Calculated properties

| Compound | Case | Theory | E_form [eV] |
|---|---|---|---|
| Heusler HfCo2Ga | neutral missing gallium atom, 32-atom simulation cell, with respect to the elemental phases | MACE-MPA-0 (machine-learned potential) | 3.40 |